DFT results

Calculations on YCo$_2$BGe in I4mm, No. 107 with r²SCAN+rVV10 yield a volume of 13.3 Å³/atom.
With r2SCAN, we obtain for Ta$_3$Nb$_9$Cr$_4$ in Pm$\bar{3}$m, No. 221 a volume of 16.3 Å³/atom.
With r2SCAN, we obtain for a N-for-C substitution in Hf$_2$CSb in R$\bar{3}$m, No. 166 (1 in every 7 substituted) a density of states within about 0.4 eV of the Fermi level of 0.482 states/eV per atom.
With r2SCAN, we obtain for a C-for-N substitution (next to 3 Sc and 3 Zr) in Sc$_3$Zr$_5$N$_8$ in R$\bar{3}$m, No. 166 (1 in every 16 substituted) a density of states within about 0.4 eV of the Fermi level of 0.248 states/eV per atom.
With optB88-vdW, we obtain for VPd$_2$NiGe$_2$(001) in P$\bar{4}$m2, No. 115 (19.9 Å thick film) (remark: doubtful: it includes the strain energy of another functional's geometry) a surface energy of 1.07 J/m2.
Calculations on In$_3$GaTe$_4$ in Cm, No. 8 with r²SCAN+D3(BJ) yield a lattice constant a of 7.360 Å, a lattice constant b of 4.255 Å, a lattice constant c of 17.81 Å, a density of 5.557 g/cm³, a mean distance to the nearest neighbour of 2.749 Å and a mean distance from Te to its 3 nearest neighbours of 2.805 Å.
With PBEsol+D3, we obtain for Ca$_2$Ag$_3$AuGe$_2$S$_4$Se$_4$ in P2, No. 3 (remark: doubtful: it includes the strain energy of another functional's geometry) an energy of formation of -0.64 eV/atom.
Calculations on a Pb-for-Sr substitution in Sr$_2$AuBiO$_6$ in C2/m, No. 12 (1 in every 10 substituted) with r2SCAN yield a substitution energy of 4.25 eV.
With r2SCAN, we obtain for RhPt$_3$Sb$_8$(0001) in R$\bar{3}$, No. 148 (3.7 Å thick film) a mean distance to the nearest neighbour of 2.778 Å, a distance between the film's outermost nuclei of 1.835 Å and a shortest distance between two atoms of 2.759 Å.
With LDA, we obtain for WTi$_2$O$_6$(10$\bar{1}$0) in P$\bar{3}$1m, No. 162 (17.2 Å thick film) (remark: doubtful) a work function of 3.10 eV.
Calculations on HfTa$_2$Nb$_2$ in R$\bar{3}$m, No. 166 with PBEsol yield a bulk modulus of 172 GPa.
Calculations on CoAg$_2$Cu$_2$ in I4/mmm, No. 139 with PBEsol+DMFT yield a largest lasting moment of a d shell in the paramagnet of 1.494 μB, a largest instantaneous moment of a d shell of 1.791 μB and a mass enhancement of the quasiparticles of 5.542.
Calculations on a neutral S vacancy in Sc$_4$InS$_2$ in Cmcm, No. 63 (28-atom host supercell) with r2SCAN yield a mean outward shift of the defect site's first shell of neighbours of -0.059 Å and a largest shift of a host atom of 0.150 Å.
Calculations on Mg2Pd5Ag4Au in Cm with SevenNet-l3i5 (machine-learned potential) yield a transverse speed of sound in a polycrystal of 1.803 km/s and an elastic Debye temperature of 236.3 K.
Calculations on Rb substituting for Sr in SrGe2O5 in C2/c (1 in 4) with PBEsol yield a calculated widest gap near the Fermi level of 2.309 eV and a calculated gap between filled and empty levels of 0.000 eV.
With LDA, we obtain for TiNiSi$_2$(101) in P4/nmm, No. 129 (9.8 Å thick film) a density of states within about 0.2 eV of the Fermi level of 0.711 states/eV per atom.